Calculated properties

Q: What does RPBE//rev-vdW-DF2 give for SiHF adsorbed on Ru/Si-terminated CsCl-type RuSi(110) (remark: the same calculation in rev-vdW-DF2 missed its lab check)?
A: The formation energy relative to HF(g), SiH4(g) and H2(g) is -1.49 eV.

Task: estimate the rev-vdW-DF2 result for SiBr3 adsorbed on Si-terminated TaSi2(10-12) (remark: this method missed its lab check).
Answer: formation energy relative to HBr(g), SiH4(g) and H2(g) -3.45 eV

Task: estimate the hybrid DFT (HSE06) result for interstitial H near the interfaces of the Si(001)/SiO2/HfO2 stack (6.5 Å into the Si from interface 1, the upper (001) face of Si against SiO2, bonded to 2 Si at charge +1, bonded to 1 Si at charge -1, Fermi level at the VBM of Si, against H2 molecules) (remark: one site in one model; not checked against measurements).
Answer: E_f (q = 0) 1.73 eV and E_f (q = -1) 2.41 eV

Q: What does DD-PBE0 give for N on O's site in amorphous In-Ga-Zn oxide (In:Ga:Zn = 1:1:2) (at an O site originally bonded to Ga at 1.79 Å, Ga at 1.85 Å, Zn at 1.94 Å, Fermi level at the conduction band minimum, against ½N2 and ½O2) (remark: a learned potential made the glass; not checked against measurements, and a related check on crystals missed; one site in one model)?
A: The E_f (q = +1) is 5.76 eV and the E_f (q = -1) is 3.15 eV.

Task: estimate the HISS result for O-site N in amorphous In-Zn mixed oxide ([In]:[Zn] = 2:1) (in place of an O atom that was bonded to Zn at 1.96 and 2.04 Å and In at 2.13 and 2.20 Å, Fermi level at the bottom of the conduction band, with 1/2 N2 and 1/2 O2 as references) (remark: a learned potential made the glass; not checked against measurements, and a related check on crystals missed; a single hole may be bound too weakly; one site in one model).
Answer: E_f (q = 0) 5.21 eV

Q: What does rev-vdW-DF2 give for Mo(110) with adsorbed CH3CHC(O)CHCHCCH (remark: this method missed its lab check)?
A: The formation energy relative to CH4(g), H2O(g) and H2(g) is 4.21 eV.

Task: estimate the hybrid DFT (HSE06) result for an interstitial N2 molecule in a-InGaZnO of composition In:Ga:Zn = 2:3:1 (adjacent to a void, where the charge 0 state is an N2 molecule with no metal bound to either N, Fermi energy at the conduction band edge, relative to gaseous N2) (remark: a learned potential made the glass; not checked against measurements; without dispersion; one site in one model).
Answer: E_f (q = 0) 0.21 eV

Task: estimate the DD-PBE0 result for an interstitial O2 molecule in a-InGaZnO of composition In:Ga:Zn = 5:1:6 (vs. gas-phase O2, Fermi level set to the CB edge, site by a void, relaxed structure for q = 0: triplet O2, zero metal coordination on each O) (remark: a learned potential made the glass; not checked against measurements, and a related check on crystals missed; without dispersion; one site in one model).
Answer: E_f (q = 0) 1.34 eV and E_f (q = -1) 0.23 eV

Task: estimate the r2SCAN+rVV10//rev-vdW-DF2 result for CuCp adsorbed on Cu(111) (remark: the same calculation in rev-vdW-DF2 missed its lab check).
Answer: reaction energy of formation from solid copper, gaseous CH4 and gaseous H2 6.38 eV

Task: estimate the r2SCAN+rVV10//rev-vdW-DF2 result for MoONCl2/β-Mo2N(001) (mixed Mo/N termination) (remark: the same calculation in rev-vdW-DF2 missed its lab check).
Answer: energy of formation from Mo(s), HCl(g), NH3(g), H2O(g) and H2(g) -4.96 eV

Q: What does DD-PBE0 give for amorphous Ga2O3 containing an F_i defect (site where it relaxes to a fluoride ion in charge state -1, F coordinated to two Ga atoms at 2.00 and 2.14 Å, EF at the CBM, relative to ½F2) (remark: a learned potential made the glass; not checked against measurements; one site in one model)?
A: The E_f (q = -1) is -4.61 eV.

Q: What does HISS give for N on O's site in amorphous In-Ga-Zn oxide (In:Ga:Zn = 4:1:1) (at an O site originally bonded to In at 2.14 Å, In at 2.18 Å, In at 2.24 Å, In at 2.40 Å, Fermi level at the conduction band minimum, against ½N2 and ½O2) (remark: a learned potential made the glass; not checked against measurements, and a related check on crystals missed; one site in one model)?
A: The E_f (q = +1) is 6.03 eV and the E_f (q = -1) is 4.07 eV.

Task: estimate the RPBE//rev-vdW-DF2 result for CH3CH2CHC on the γ-TiAl(110) surface terminated by Al (remark: the same calculation in rev-vdW-DF2 missed its lab check).
Answer: formation energy referenced to gas-phase CH4 and H2 4.29 eV

Q: What does RPBE//rev-vdW-DF2 give for SiH3 adsorbed on Si-terminated PtSi(011) (axes b < a < c) (remark: the same calculation in rev-vdW-DF2 missed its lab check)?
A: The formation energy referenced to gas-phase SiH4 and H2 is -0.59 eV.

Task: estimate the HSE06 (relaxed in HSE06) result for the self-trapped-hole peroxide state (q = +2) in a-In-Ga-Zn-O with In:Ga:Zn = 5:1:3 (on atoms within a few Å of an O site at the top of the valence band, originally bonded to Zn at 1.95 Å, Zn at 2.05 Å, In at 2.15 Å, In at 2.19 Å, Fermi level at the conduction band minimum, against the perfect film) (remark: a learned potential made the glass; not checked against measurements, and a related check on crystals missed; one site in one model).
Answer: E_f (q = +2) 2.95 eV

Task: estimate the hybrid DFT (HSE06) result for N occupying the oxygen site in amorphous 1:4:1 In-Ga-Zn oxide (mean over sites, EF = E_CBM, vs. ½N2 and ½O2) (remark: a learned potential made the glass; not checked against measurements, and a related check on crystals missed).
Answer: E_f (q = +1) 5.72 eV and E_f (q = -1) 3.57 eV

Task: estimate the DFT (r2SCAN) result for interstitial oxygen in amorphous indium gallium zinc oxide (In:Ga:Zn = 1:3:6) (at a site where it rests at charge 0 as a peroxide ion, with O bonded to Ga at 1.94 Å, Ga at 1.97 Å, Zn at 2.35 Å, and O bonded to Zn at 2.06 Å, Zn at 2.32 Å, Zn at 2.49 Å, Fermi level at the conduction band minimum, against ½O2) (remark: a learned potential made the glass; not checked against measurements, and a related check on crystals missed; one site in one model; the holes would rather be in the valence band).
Answer: E_f (q = 0) 0.97 eV

Task: estimate the RPBE//rev-vdW-DF2 result for Ir(CH2CHCHCH2)Cp adsorbed on Ir(111) (remark: the same calculation in rev-vdW-DF2 missed its lab check).
Answer: formation energy (against Ir(CH2CHCHCH2)Cp(g)) 0.33 eV and reaction energy of formation from solid iridium, gaseous CH4 and gaseous H2 12.55 eV

Task: estimate the r2SCAN+rVV10//rev-vdW-DF2 result for SiFI adsorbed on Ni/Si-terminated NiSi(010) (axes b < a < c) (remark: the same calculation in rev-vdW-DF2 missed its lab check; some starts fell apart, so it may be short-lived).
Answer: formation energy (gas-phase reference states: HF, SiH4, HI, H2) -3.60 eV

Q: What does DFT (r2SCAN) give for an O vacancy in amorphous In-Ga oxide (In:Ga = 2:1) (mean over sites, Fermi level at the conduction band minimum, against ½O2) (remark: a learned potential made the glass; not checked against measurements; some of its traps are shallow in r2SCAN, and may ionise in a larger cell)?
A: The E_f (q = 0) is 3.71 eV.

Task: estimate the rev-vdW-DF2 result for CNH adsorbed on Si-terminated NiSi2(111) (remark: this method missed its lab check).
Answer: formation energy relative to CH4(g), NH3(g) and H2(g) 2.61 eV

Q: What does DD-PBE0 give for O-site F in amorphous Ga-Zn mixed oxide ([Ga]:[Zn] = 1:5) (oxygen position formerly bound to four zinc atoms at 1.93, 1.95, 1.95 and 2.02 Å, Fermi level at the bottom of the conduction band, relative to half a molecule each of F2 and O2) (remark: a learned potential made the glass; not checked against measurements; one site in one model; the ion has left its site, so it's more like an interstitial near a neutral vacancy)?
A: The E_f (q = -1) is -0.20 eV.

Q: What does rev-vdW-DF2 give for CH2C on Hf/N-terminated HfN(100) (remark: this method missed its lab check; the program warned about an electronic state)?
A: The formation energy referenced to gas-phase CH4 and H2 is 3.04 eV.

Task: estimate the r2SCAN+rVV10//rev-vdW-DF2 result for Ir(cyclo[CCHCHCHCH]) adsorbed on Al/Ir-terminated IrAl(110) (remark: the same calculation in rev-vdW-DF2 missed its lab check).
Answer: reaction energy of formation from solid iridium, gaseous CH4 and gaseous H2 6.82 eV

Task: estimate the DD-PBE0 result for interstitial O in amorphous In-Ga-Zn oxide (In:Ga:Zn = 1:3:2) (at a site where it rests at charge 0 as a peroxide ion, with O bonded to Ga at 1.96 Å, Zn at 2.13 Å, and O bonded to Ga at 1.94 Å, Ga at 2.19 Å, Fermi level at the conduction band minimum, against ½O2) (remark: a learned potential made the glass; not checked against measurements, and a related check on crystals missed; a single hole may be bound too weakly; one site in one model).
Answer: E_f (q = -1) -0.34 eV

Task: estimate the rev-vdW-DF2 result for RuCp(CO) adsorbed on Ru(10-15) (remark: this method missed its lab check).
Answer: energy of formation from Ru(s), CH4(g), H2O(g) and H2(g) 4.20 eV

Q: What does RPBE//rev-vdW-DF2 give for adsorbed AlH(acac) on the mixed Al/Ni-terminated NiAl(110) surface (acac: acetylacetonate) (remark: the same calculation in rev-vdW-DF2 missed its lab check)?
A: The energy of formation from Al(s), CH4(g), H2O(g) and H2(g) is 4.20 eV.

Task: estimate the HISS result for N on O's site in amorphous InGaZnO4 (cooled at 270 K/ps) (at an O site originally bonded to Zn at 1.93 Å, In at 2.06 Å, In at 2.13 Å, Fermi level at the conduction band minimum, against ½N2 and ½O2) (remark: a learned potential made the glass; not checked against measurements, and a related check on crystals missed; one site in one model).
Answer: E_f (q = -1) 4.68 eV

Task: estimate the RPBE//rev-vdW-DF2 result for acac adsorbed on Co/Si-terminated CoSi(100) precovered with 15.4 Si per nm² (1.56 nm² cell, acac: acetylacetonate) (remark: the same calculation in rev-vdW-DF2 missed its lab check on clean surfaces; the surface itself rearranges; an adsorbed state may be short-lived; the layer is metastable).
Answer: formation energy relative to CH4(g), H2O(g) and H2(g) 5.91 eV

Task: estimate the rev-vdW-DF2 result for TiF2 on Si/Ti-terminated Ti5Si3(0001) (remark: this method missed its lab check; the program warned about an electronic state).
Answer: reaction energy of formation from solid titanium, gaseous HF and gaseous H2 -4.60 eV

Task: estimate the optB88-vdW//rev-vdW-DF2 result for Ta(N(CH3)2)5(NH3) adsorbed on N-terminated ε-TaN(10-11) (remark: the same calculation in rev-vdW-DF2 missed its lab check; some starts fell apart, so it may be short-lived).
Answer: energy of formation from Ta(s), CH4(g), NH3(g) and H2(g) 5.80 eV

Task: estimate the DFT (r2SCAN) result for Cl occupying the oxygen site in amorphous 2:1:1 In-Ga-Zn oxide (Fermi energy at the conduction band edge, ½Cl2 and ½O2 reference states, O site formerly bound to Ga (1.84 Å), Zn (1.86 Å), In (2.14 Å)) (remark: a learned potential made the glass; not checked against measurements; one site in one model).
Answer: E_f (q = -1) 2.88 eV